First-principles data

Task: estimate the LDA + Kubo-Greenwood on PBEsol geometries result for randomly distributed Si vacancies in orthorhombic cobalt silicide (Co<sub>2</sub>Si) in Pnma, #62 (12.0 per 100 lattice sites, i.e. 36% of the Si sublattice, ferromagnetic initialization, static lattice, directionally averaged) (remark: may be somewhat high, as the method gives the perfect crystal a resistivity too; unreliable and perhaps mostly an artifact, as the method gives even the perfect crystal a sizable resistivity; the host has few or slow carriers, so it may be off severalfold; any ferromagnetism of this host is weak, and may not be real; the lattice partly rebuilt itself on relaxing; a cell changed shape, which a film might not allow; not fully relaxed).
Answer: spin-resolved residual resistivity for spin aligned with the starting magnetization 220 μΩ·cm and spin-down residual resistivity (spin antiparallel to the initial moments) 280 μΩ·cm

Task: estimate the r2SCAN + Kubo-Greenwood on PBEsol geometries result for site-exchange disorder in cubic Ni-Al compound Ni<sub>3</sub>Al in Pm-3m, #221 (Bragg–Williams S = 0.90 (1 perfect order, 0 complete disorder), ferromagnetic initial moments, no thermal vibrations, orientationally averaged) (remark: not checked against measurements; the extrapolation to zero broadening is over 20% unsure; spin-orbit coupling, which is left out, would probably raise it; functionals differ widely on it; any ferromagnetism of this host is weak, and may not be real; this functional tends to overestimate metals' moments).
Answer: spin-resolved residual resistivity for spin aligned with the starting magnetization 40 μΩ·cm and spin-down residual resistivity (spin antiparallel to the initial moments) 170 μΩ·cm